Calculated properties

NaCaYCdF8 (I-4m2)
functional: r2SCAN meta-GGA
κ$_{ph}$ anisotropy (most conductive over least conductive direction) at room temperature in r2SCAN: 1.1
r2SCAN phonon thermal conductivity κ$_{ph}$ in the direction of poorest heat conduction at room temperature: 3.13 W/(m K)
⟨Γ/ω⟩ (phonon BTE, r2SCAN, 300 K): 5.2 %
highest principal lattice thermal conductivity (LTC) at room temperature from an r2SCAN phonon BTE calculation: 3.43 W/(m K)
r2SCAN BTE mean free path Λ$_{50}$ at 50% thermal conductivity accumulation at room temperature: 16.2 nm
isotropic average of the lattice thermal conductivity tensor at room temperature without isotopic disorder (phonon Boltzmann equation, r2SCAN meta-GGA): 3.24 W/(m K)

LiP$_{4}$ (#12), temperature: 300
functional: r2SCAN meta-GGA
κ$_{ph}$ anisotropy (most conductive over least conductive direction) at room temperature in r2SCAN: 10.4
relative coherence contribution to the lattice thermal conductivity at room temperature (BTE, r2SCAN): 10 %
r2SCAN BTE 4ph share of heat-carrying phonon scattering at room temperature: 28 %